Calculated properties

Calculations on the reaction Mo(CO)6 → MoC6O6(NH2)* (in which the surface's Si-N bond parts, with what it took from the surface in brackets) on amorphous Si3N4 with surface densities of 4.3 NH2 and 4.3 NH per nm² (1.16 nm² periodic slab, gas held at 10 Pa) with transition-state theory on optB88-vdW//r2SCAN+rVV10 (remark: r2SCAN+rVV10 missed its lab check on sticking probabilities; its edge-sharing tetrahedra may be unusually reactive; one patch of a glass that a learned potential made; the product can fall back, so it assumes a further step that takes 1 s; the slab has a lower form; with estimated vibrations) yield a lg(r_net / s⁻¹) per site, competing pathways excluded, T = 150 °C of -11.9, a lg(r_net / s⁻¹) per site, competing pathways excluded, T = 250 °C of -9.7, a lg(r_net / s⁻¹) per site, competing pathways excluded, T = 350 °C of -8.7 and a lg(r_net / s⁻¹) per site, competing pathways excluded, T = 450 °C of -9.2. Calculations on sulfur impurity at the Σ5 (310)[001] symmetric tilt boundary in fcc copper (solute coverage of 1.24 nm⁻²) with RPBE (remark: the same calculation in r2SCAN missed its lab check) yield a lowest segregation energy E_seg,min with respect to the most stable solute site in bulk Cu (negative if bound) of -0.85 eV. Calculations on P substituting for Ru at the Σ5 (210)[001] symmetric tilt grain boundary in CsCl-type RuAl (most stable site, one solute atom per 1.19 nm²) with r2SCAN yield a nearest Ru neighbor distance of the P solute of 2.29 angstrom, a nearest Al neighbor distance of the P solute of 2.61 angstrom, a q_Bader of the P solute of -0.48 e and a Voronoi volume of the P solute of 13.2 Å^3. With r2SCAN+rVV10, we obtain for polar orthorhombic (space group No. 29) HfO2 co-substituted with Al (6.25% of cation sites) and Sc (6.25% of cation sites) plus compensating O-site vacancies (3.12% of O sites) (zero pressure, single Hf28Al2Sc2O62 SQS realization, uniform (no nucleation or domain walls) switching through the tetragonal phase) (remark: the tetragonal structure is distorted) an anion switching displacement relative to the cations (mean) of 0.445 angstrom and a path-averaged dynamical charge of the anion of -1.96 e.